## Ca6Tc2N6H (space group R-3, no. 148)
r2SCAN results
resistivity times mean free path along worst axis: 59.8 ×10⁻¹⁶ Ω m²
spin polarisation of current: 32 %

## BaBiAs (space group P2_1/m, no. 11)
r2SCAN+rVV10 results
resistivity times mean free path along worst axis: 243 ×10⁻¹⁶ Ω m²